orthorhombic HfZrPd4 (Cmmm)
functional: DFT-r2SCAN
density: 11.32 g/cm³
mean distance to the nearest neighbour: 2.800 Å
mean distance from Hf to its 10 nearest neighbours: 2.828 Å
mean distance from Zr to its 10 nearest neighbours: 2.830 Å

rhombohedral Ca2CuB (R3m)
functional: DFT-r2SCAN
density: 2.772 g/cm³
mean distance to the nearest neighbour: 2.525 Å
lattice constant a: 3.810 Å
lattice constant c: 22.08 Å
mean distance from the Cu site to its 3 nearest neighbours: 2.200 Å